Computed values

When ordered Sb2Te1.5Se1.5 (#8) is calculated with optB86b-vdW, the ρ is 6.15 g cm⁻³ and the energy relative to competing phases is 1 meV atom⁻¹. When Sr2AuSb (#225) is calculated with r2SCAN+rVV10, the G-modulus is 26 GPa and the Young's modulus E is 64 GPa. When pyrochlore gadolinium stannate is calculated with r2SCAN, the ρ is 7.67 g cm⁻³, the energy relative to competing phases is -91 meV atom⁻¹ and the atomization energy per atom is 5.93 eV/atom. We ran HSE06 with spin-orbit coupling where it matters, at 300 K on Mg4Te3S (P-43m) and found that its HSE06 hole DOS mass is 1.57 m_0. We ran vdW-DF3-opt2 on Hf3Te2 (#139) and found that its exfoliation energy (E_exf) is 29.8 meV Å⁻². We ran HSE06 on BaO3 (Aea2) and found that its calculated minimum vertical gap between the valence and conduction bands is 4.49 eV. We ran RPBE on alpha-molybdenum digermanide (remark: on (102)) and found that its electrochemical double layer capacitance per unit area at the RPBE level is 15.4 μF/cm² and its DFT-RPBE potential of zero charge (pzc) is -0.43 V. When Ag2PbS3 (Cmc21) is calculated with r2SCAN, the G-modulus is 10 GPa and the Young's modulus E is 29 GPa. We ran r2SCAN on Y15GaGe16O56 (#8) and found that its E_form is -2.79 eV/atom. We ran r2SCAN on Ti30V6C36N (#8) (treated as non-magnetic) and found that its ρ is 5.05 g cm⁻³, its atomization energy per atom is 7.01 eV/atom and its total density of states (TDOS) at E_F is 0.254 per eV per atom. When La3Pt4In4 (#71) is calculated with RPBE, the hydrogen adsorption energy calculated with the RPBE functional is -0.20 eV. When K2HgSnTe4 (#121) (temperature: 300) is calculated with r2SCAN+rVV10, the c-axis phonon thermal conductivity κ_ph at T = 300 K (Boltzmann transport equation, r²SCAN meta-GGA) is 1.11 W m⁻¹ K⁻¹. When the Hf2C (01-11) surface (#164) is calculated with r2SCAN, the surface energy per unit area is 2.03 J/m². We ran r2SCAN on Ba6Au3Sb (#11) and found that its G-modulus is 10 GPa and its Young's modulus E is 25 GPa. When the tungsten (110) surface is calculated with r2SCAN, the r²SCAN ΔE_ads(F) is -1.209 eV. We ran G0W0 with spin-orbit coupling on RbInTe2 (I4/mcm) and found that its calculated band gap E_g is 2.10 eV. When Zn2SiSe4 (#121) is calculated with r2SCAN+rVV10, the E_form is -0.68 eV/atom. When the (100) surface of CaPtSi3 (I4mm) is calculated with r2SCAN, the r²SCAN ΔE_ads(H) is -0.40 eV. We ran r2SCAN on LiTiCoGe (#216) and found that its G-modulus is 99 GPa and its Young's modulus E is 243 GPa. When Zr3WN6 (#206) is calculated with the study of doping limits (r2SCAN, against HSE06's band edges), the n-type dopability limit below the conduction-band minimum (CBM) is 0.87 eV. We ran r2SCAN on FeCo5 (#65) and found that its E_form is -0.01 eV/atom. We ran r2SCAN on NiPt3Si4 (P21/m) and found that its volume per atom is 14.3 Å^3/atom. We ran r2SCAN on BaPtSb (#187) and found that its ρ is 8.42 g cm⁻³, its energy relative to competing phases is -65 meV atom⁻¹, its atomization energy per atom is 4.50 eV/atom and its total density of states (TDOS) at E_F is 0.60 per eV per atom. We ran derived from HSE06, and from the study of doping limits (r2SCAN, against HSE06's band edges) on cristobalite-type boron arsenate and found that its separation of the n-type and p-type Fermi-level pinning energies is 3.82 eV. We ran r2SCAN+rVV10 on the (011) surface of SrGa2Te2Se2 (Cccm) and found that its surface energy per unit area is 0.34 J/m². When potassium dititanate (#12) is calculated with HSE06, the calculated band gap E_g is 5.05 eV. We ran r2SCAN on the FeRh2Cd (103) surface (#123) and found that its surface energy per unit area is 1.86 J/m². When trifluoromethyl iodide (#64) is calculated with r2SCAN+rVV10, the E_form is -1.33 eV/atom. When the (511) surface of Ca3Au3In (Pnma) is calculated with r2SCAN, the work function φ is 3.30 eV. We ran r2SCAN+U on Fe2O(BO3) warwickite (#14) and found that its bulk modulus K is 155 GPa. When BiInTe (Pnma) is calculated with HSE06, the HSE06 bulk modulus is 19 GPa, the shear modulus (HSE06) is 12 GPa and the modulus of elasticity (HSE06) is 31 GPa. When Sc3O4Br (#63) is calculated with HSE06, the calculated minimum vertical gap between the valence and conduction bands is 5.74 eV and the calculated E_gap with SO coupling is 5.54 eV.